Computed values

At the HSE06 hybrid DFT level, trigonal H2O6P2Zr (P-3m1) (wavelength: 589) shows a 589 nm refractive index calculated with the HSE06 hybrid functional of 1.68 and a HSE06 birefringence at 589 nm of 0.066.
At the HSE06 hybrid DFT level, 3C-CSi (F-43m) (wavelength: 589) shows a 589 nm refractive index calculated with the HSE06 hybrid functional of 2.50 and a HSE06 birefringence at 589 nm of 0.000.